Simulation summary

fluorine-terminated silicon (110) with one Si-F bond per top-layer atom, etch step (*Si)SiF3 + HF(g) → *SiH + SiF4(g) (HF breaking the last Si-Si back bond; once the site has reacted with 2 F2), 1.25 nm² supercell | transition-state theory on RPBE//r2SCAN+rVV10 (remark: r2SCAN+rVV10 missed its lab check on barriers; a higher saddle may lie on the way; a lower path may exist) | log10 of the reaction rate per free site in s⁻¹ from the gas phase at 1 Torr and 25 °C: -32.1 | log10 of the reaction rate per free site in s⁻¹ from the gas phase at 1 Torr and 250 °C: -17.3 | log10 of the reaction rate per free site in s⁻¹ from the gas phase at 1 Torr and 600 °C: -9.3
Sc-substituted wurtzite GaN (25% cation-site substitution), σ = 0, single SQS configuration, Ga36Sc12N48 | r2SCAN+rVV10 | (Z*11 + Z*22)/2 of Ga, mean, with axis 3 along c: 2.69 e | mean Born effective charge of gallium parallel to the c axis: 2.79 e | (Z*11 + Z*22)/2 of Sc, mean, with axis 3 along c: 3.02 e | mean Born effective charge of scandium parallel to the c axis: 3.30 e | (Z*11 + Z*22)/2 of N, mean, with axis 3 along c: -2.77 e | mean Born effective charge of nitrogen parallel to the c axis: -2.92 e
α-cristobalite SiO2(101) with 4.9 single silanols per nm², surface O atom (bonded to H and Si, and to Al of the adsorbate; level with the adsorbate-free surface's top heavy atom) beside intact adsorbed Al(OiPr)3, coverage 0.61 per nm² | r2SCAN+rVV10 | O-H bond distance: 0.98 Å | O-Si bond distance: 1.68 Å | r(O_surf–Al_ads): 1.92 Å
dissociation of an isolated TaCl4(OAc) molecule into TaCl3(OAc) and Cl⁻ upon capture of a free electron | PBE0-D3(BJ)//ωB97X-D3(BJ) (remark: not checked against measurements) | 0 K thermochemical limit for the reaction: 0.33 eV
the reaction Mo((CH3)3CN)2* → Mo(CH3C(CH2)(CH3)N)((CH3)3CN)* + H* on Mo(111) | rev-vdW-DF2 (remark: this method missed its lab check) | forward activation barrier from the adsorbed reactant: 0.75 eV
4H-SiC, substitutional boron impurity at the silicon site (BSi), 4H polytype, charge 0, spin 1/2, on the hexagonal site of Si, about Cs symmetry, nucleus: Si with 4 C at 1.86 to 1.89 Å, 1.86 Å from the atom with the most spin | HSE06 hybrid DFT | ∫(ρ↑ − ρ↓) dV over the atom's Voronoi cell: 0.005 electrons | spin-up minus spin-down s occupation in the atom's PAW sphere: -0.003 electrons | site-projected net spin of p character (PAW sphere): -0.007 electrons | integrated d spin density inside the atomic PAW sphere: 0.009 electrons
low-density a-InGaZnO4 model with ρ = 5.53 g·cm⁻³, H atom (neighbours In at 1.92 Å (which has 5 O), In at 1.95 Å (5 O); nearest O at 2.85 and 2.86 Å) at an O vacancy holding two H (charge +2; as one H on metal and a hydroxyl; the missing O was bonded to 2 In and 1 Zn; nearest metals In at 2.1 Å, In at 2.1 Å, Zn at 2.6 Å, Zn at 3.6 Å and Zn at 3.6 Å) | LAK on r2SCAN geometries (remark: such values missed their lab check, which had only other elements; a learned potential made the glass) | electric quadrupole coupling constant C_Q of the ²H nucleus: 0.061 MHz | quadrupolar asymmetry: 0.15
wurtzite GaN (space group P63mc), Sc on Ga's site next to a vacancy of Ga, net spin 3 μB at charge 0 and 2 μB at charge -1 | HSE06 hybrid DFT (remark: the spin is unsure; from an extrapolated curve; such barriers missed their lab check, and real ones can be far lower) | classical hole capture barrier at charge -1 from the configuration coordinate diagram: 0.68 eV